PtNi₄ (I4/m) (+2.4% biaxial strain parallel to (001), zero out-of-plane strain) was studied in PBEsol+SOC, where its total magnetic moment per atom equals 0.57 μB/atom.
TaSn2S6 (R-3) was studied in rVV10, where its ΔHf equals -0.69 eV/atom.
MgPb₄SSe₄ (I4/m) (under biaxial strain of +0.5% in the (001) plane) was studied in SG4, where its theoretical band gap equals 0.67 eV.
Within rev-vdW-DF2, NbSiC₂ (R3m) is found to have a ΔHf of 0.36 eV/atom.
melilite-type Sr₂MnGe₂OS₆ (moments aligned ferromagnetically) was studied in AM05, where its theoretical band gap equals 1.13 eV. Experiment gives Sr2MnGe2OS6 (tetragonal, P-421m) a band gap of 3.51 eV.
Within HSE06, AlSe (aluminum monoselenide) (I4/mmm) (lattice fixed to that of InSe) is found to have a theoretical Eg^dir of 1.145 eV.
Ni₃Ag₂Cu₂ (C2/m) (lattice fixed to that of Pd₃Ag₂Cu₂) was studied in LDA, where its N(E) within ~0.2 eV of EF equals 1.274 states/eV per atom and its maximum local spin moment equals 0.003 μB.
MgLa₃O (Pm-3m) (under uniaxial strain of +1% in the [001] direction) was studied in MACE-MPA-0 (machine-learned potential), where its E(ε) − E(0) equals 0.502 meV atom⁻¹ and its axial stress under uniaxial loading (tensile positive) equals 0.607 GPa.
Rb₂KI₃Br₆ (C2/m) was studied in rSCAN (remark: doubtful: it includes the strain energy of another functional's geometry), where its ΔHf equals -1.16 eV/atom.
Y3SnN (Pm-3m) was studied in SCAN (remark: doubtful: it includes the strain energy of another functional's geometry), where its ΔHf equals -1.23 eV/atom.
Hg₃STe₂ (P3m1) was studied in r2SCAN, where its elastic stiffness coefficient c44 equals 10.64 GPa, its Hill-averaged Poisson ratio equals 0.373, its polycrystalline longitudinal sound velocity equals 2.797 km/s, its transverse sound velocity vt of the polycrystalline aggregate equals 1.260 km/s and its Debye characteristic temperature from elastic data equals 132.7 K.
Within PET-OMAD-S+D3(BJ) (machine-learned potential), InGa₂TeSe₂ (P3m1) (+2% biaxial strain parallel to (0001), zero out-of-plane strain) is found to have an E(ε) − E(0) of 6.500 meV atom⁻¹ and a mean in-plane stress σ∥ (positive = tensile) of 1.904 GPa.